Calculated properties

Hf2Ge (I4/mcm, No. 140) by r2SCAN+rVV10 → spin polarization of the current (negative for minority spin) 0.00 %, root-mean-square band velocity at E_F 5.11 10⁵ m/s, min. plasma freq. over all directions 2.91 eV, ρλ figure of merit 19.1 10⁻¹⁶ Ω m², product of bulk resistivity and mean free path along the most favourable axis 11.1 10⁻¹⁶ Ω m², ρ × λ (worst-case axis) 30.1 10⁻¹⁶ Ω m²
HgZnO2 (R-3m) by ensemble Monte Carlo (on r2SCAN's valleys corrected by HSE06) (remark: with imaginary phonons left out) → electron drift velocity v_d (E = 100 kV/cm, T = 600 K) 0.76 10⁷ cm/s
MgBeTe2 (I-42d, No. 122), (102) slab by r2SCAN+rVV10 → surface energy σ 0.48 J m⁻²
Cs2AgNbSe4 (Fddd) by r²SCAN → high-frequency dielectric constant ε_∞ (r2SCAN) 4.17
Ba3Zr2O7 (I4/mmm, No. 139) by r2SCANh → formation energy from the elements -3.49 eV per atom
lithium titanium disulfide (R3m, No. 160) by LDA → magnetic moment 0.00 μB per atom
ordered TiGa0.5Al0.5 (P4/mmm, No. 123) by r²SCAN → formation energy from the elements -0.49 eV per atom
La6IrO12 (R-3), (0001) surface by r²SCAN → ionization potential (IP) 5.05 eV
Ti4CuO2 (R-3m, No. 166) by r²SCAN → magnetic moment 0.00 μB per atom
YMg4Pd (Cmcm, No. 63), (011) slab by r²SCAN → electron work function 3.26 eV
ordered Mg0.75Cd0.25O (Pmn21, No. 31) by r2SCAN+rVV10 → aa component of the lattice thermal conductivity tensor at 300 K (BTE with r2SCAN force constants) 19.91 W m⁻¹ K⁻¹, b-axis κ_l at T = 300 K obtained by solving the BTE with the r²SCAN functional 18.21 W m⁻¹ K⁻¹, c-axis phonon thermal conductivity κ_ph at T = 300 K (Boltzmann transport equation, r²SCAN meta-GGA) 24.51 W m⁻¹ K⁻¹, Λ_50 at 300 K (phonon BTE, r2SCAN) 182.8 nm, isotope-pure κ_ph at T = 300 K, averaged over directions (BTE, r2SCAN) 21.75 W m⁻¹ K⁻¹, Γ_4ph/Γ_total of heat-carrying phonons at 300 K (r2SCAN, BTE) 6.2 %
AcCdIn (C2/m, No. 12) by r²SCAN → volume 30.1 Å³ per atom
FeB-type titanium monosilicide (Pnma, No. 62) by r2SCAN, from the Fermi surface → average plasma frequency 2.47 eV
HfZrTi10 (P-6m2, No. 187) by r²SCAN → volume 18.2 Å³ per atom
Sc2Nb3Ge3 (Amm2, No. 38) by r2SCAN with the coupling to phonons → linear specific heat coefficient γ_el (r2SCAN, incl. any SOC correction) 11.27 mJ/(mol K²)
orthorhombic lanthanum disulphide, (201) slab by r²SCAN → ionization potential (IP) 4.54 eV